| Compound | Case | Functional | Remark | Average bond length for the stretching mode [Å] | Interatomic force constant along the bond axis, from the Cartesian Hessian [eV/Å²] | Share of the assigned vibration in the band [%] |
|---|---|---|---|---|---|---|
| amorphous SiO2 with a surface OH density of 4.1 nm⁻² | band of the Si-O stretch of O bonded to Hf and Si (mixed with the Hf-O stretch of O bonded to Hf and Si; motion of the slab's own bonds; one mode per cell) at the reacting site before the step O-H* + O-HfBr3* → (O)2HfBr2* + HBr (earlier: HfBr4 binds at O-H and loses Br as HBr), simulation cell of 1.5 nm² | r²SCAN+rVV10 | one small patch, and a learned potential made the glass | 1.590 | 28.8 | 60 |